First-principles data

| Compound | Symmetry | Functional | Result |
|---|---|---|---|
| B$_4$W$_3$(110) surface | #115 | r²SCAN | work function φ 4.72 eV |
| KAcN2H2 | Cm | r²SCAN | volumetric mass density 5.15 g/cm3; E$_{compound}$ − E$_{competing}$ phases -25 meV/atom; crystal binding energy relative to isolated atoms 3.84 eV/atom |
| Ca2LuTaO6 | Pc | r²SCAN | average volume per atom 12.9 Å3/atom |
| Br$_2$CaSb$_2$ | #166 | vdW-DF3-opt2 | calculated electronic band gap 1.39 eV |
| O$_6$PbTi$_2$ | #12 | the study of doping limits (r2SCAN, against HSE06's band edges) | depth of the n-type pinning level below the bottom of the conduction band -0.50 eV; p-type pinning energy relative to the VBM 1.30 eV |
| AsB$_2$P | #33 | HSE06 | calculated minimum vertical gap between the valence and conduction bands 1.82 eV; calculated E$_g$^SOC 1.78 eV |
| Ba7Sr6Hg(O2)14 | P-1 | r²SCAN | shear modulus G 35 GPa; modulus of elasticity in tension 91 GPa |
| Ni2GeO4 | Pnma | r2SCAN+U | volumetric mass density 5.65 g/cm3; E$_{compound}$ − E$_{competing}$ phases 48 meV/atom |
| CdO$_3$Ti | #161 | r²SCAN | magnetic moment per atom 0.00 μB/atom |
| Bi$_3$Pt$_4$Sb$_5$ | #6 | r²SCAN | B$_0$ 102 GPa |
| K4Nb9O16 | Fmm2 | r²SCAN | B$_0$ 136 GPa |
| AlTe(0001) surface | #194 | r2SCAN+rVV10 | specific surface energy 0.12 J m⁻² |